r2SCAN gives Zr₂CN₄ (11-20) (space group P6₃/mmc) a surface energy σ of 1.27 J/m2.

r2SCAN predicts that FeMnN₂ (space group I-42d) has a mass density of 5.35 g/cm³, a cohesive energy E_c of 4.69 eV/atom and an electronic density of states at the Fermi level N(E_F) of 0.342 per eV per atom.

HSE06 gives SnBeAsP (space group Cc) a theoretical minimum direct energy gap of 1.55 eV.

HSE06 gives ReCaO₃ (space group R-3c) a theoretical minimum direct energy gap of 2.79 eV.

HSE06 gives YS2 (space group P21/c) a theoretical minimum direct energy gap of 3.42 eV.

r2SCAN+U predicts that CuNdO₃ (space group Pbcm) has a shear elastic modulus of 61 GPa and an E of 160 GPa.

r2SCAN gives Mn₈Ti₃Sc (space group R3m) a highest magnetic moment on any atom of 2.94 μB, a J_s of 0.49 T and a spin polarization ratio at the Fermi energy (absolute value) of 20 %.

r2SCAN gives Nb₂SiO (space group P4/mmm) a shear elastic modulus of 109 GPa and an E of 273 GPa.